Calculated properties

Q: What does GGA-PBEsol give for the (100) surface of η-AuSn4 in Ccce (9.8 Å film) (remark: doubtful: the k-mesh, or the interpolation on it, may be too coarse)?
A: The density of states within about 0.2 eV of the Fermi level is 0.520 states/eV per atom.

Task: estimate the DFT-LDA result for the (101) surface of Ti2WSi2 in P4/mbm (10.6 Å film).
Answer: density of states within about 0.2 eV of the Fermi level 0.580 states/eV per atom